1. Sr3Zn2Sb4 [C2/m]: r2SCAN+rVV10 shear modulus 24.5 GPa, Young's modulus 61.5 GPa, Poisson ratio 0.26, density 5.49 g/cm³, hydrostatic bulk modulus 41.4 GPa, universal anisotropy index 0.42
2. Sc4MgO [C2/c]: r2SCAN mean Bader basin volume (Sc) 19.9 Å³, mean Bader basin volume (Mg) 27.4 Å³, mean Bader basin volume (O) 12.4 Å³
3. NaNi4(CO3)3(OH)3·3H2O [P6_3]: r2SCAN+U+rVV10 shear modulus 38.5 GPa, Young's modulus 97.7 GPa, Poisson ratio 0.27, density 3.26 g/cm³, hydrostatic bulk modulus 70.6 GPa, universal anisotropy index 0.13; vs experiment: density 3.18 g/cm³ (kambaldaite)
4. Ba2LaMnTe5 [Cmc21]: r2SCAN+rVV10 shifted to the HSE06 gap refractive index at 589 nm (along a) 2.81, refractive index at 589 nm (along b) 2.00, refractive index at 589 nm (along c) 2.46
5. Sr2Rh6As5 [I4/mmm]: r2SCAN bulk modulus 95 GPa
6. Na3Ho2SbSe6 [C2/m]: r2SCAN+rVV10 electron effective mass 0.85 electron masses
7. CaNiMoO(PO4)2 [Pnma]: r2SCAN+U bulk modulus 83 GPa
8. SmCu2In [Fm-3m]: r2SCAN interband ε2 (0.5 eV) 22, interband ε2 (0.75 eV) 32, interband ε2 (1 eV) 26, interband ε2 (1.25 eV) 20, interband ε2 (1.5 eV) 17, interband ε2 (2 eV) 18